compound & functional & remark & result \\
\hline
breakup of adsorbed Al(N(CH3)2)Cl into surface-bound AlCl and N(CH3)2 fragments on the Al/Rh-terminated (110) face of RhAl & RPBE//rev-vdW-DF2 & - & transition-state energy relative to the adsorbed reactant 0.82 eV \\
surface dissociation step SiC(ad) → C(ad) + Si(ad) on NiAl(110), Al/Ni termination & r²SCAN+rVV10//rev-vdW-DF2 & the same calculation in rev-vdW-DF2 missed its lab check & transition-state energy relative to the adsorbed reactant 0.76 eV \\
the reaction Ti(NH2)I* → Ti(NH)I* + H* on N/Ti-terminated TiN(100) & RPBE//rev-vdW-DF2 & the barrier may be too low, as DFT didn't follow the whole path & transition-state energy relative to the adsorbed reactant 0.82 eV \\
dissociation of adsorbed CH3CHC into adsorbed CH2CHC and H on Ni/Si-terminated NiSi(010) (b < a < c setting) & rev-vdW-DF2 & this method missed its lab check & transition-state energy relative to the adsorbed reactant 0.89 eV \\
chlorine transfer from adsorbed SiClOCH(CH2N(CH3)2)(CH3) to the Ni-terminated δ-Ni2Si(100) surface (b < a < c cell) leaving adsorbed SiOCH(CH2N(CH3)2)(CH3) & rev-vdW-DF2 & this method missed its lab check; the barrier may be far too high, as the path may not begin at the reactant's lowest pose & transition-state energy relative to the adsorbed reactant 0.44 eV \\
AlH2F* dissociation to AlHF* + H* at the (0001) surface of ruthenium & rev-vdW-DF2 & this method missed its lab check & transition-state energy relative to the adsorbed reactant 0.06 eV; transition-state energy referenced to the vapour-phase reactant -3.45 eV \\
CHCHCCHCHC(ads) → CCHCHC(ads) + C2H2(ads) on Co(0001) & rev-vdW-DF2 & this method missed its lab check & transition-state energy relative to the adsorbed reactant 0.80 eV \\
reaction Mo((CH3)3CNH)((CH3)3CN)(NH)* → Mo((CH3)3CNH2)((CH3)3CN)N* on Mo/N-terminated β-Mo2N(001) & r²SCAN+rVV10//rev-vdW-DF2 & the same calculation in rev-vdW-DF2 missed its lab check & transition-state energy relative to the adsorbed reactant 2.08 eV \\